Computed values

Q: What does r²SCAN+rVV10 give for SnSTe (Pm) (Pm order with 63% unlike pairs)?
A: The density is 5.457 g/cm³, the mean distance to the nearest neighbour is 2.697 Å, the lattice constant a is 6.693 Å, the lattice constant b is 3.899 Å, the lattice constant c is 13.16 Å and the β of the conventional cell is 99.27 °.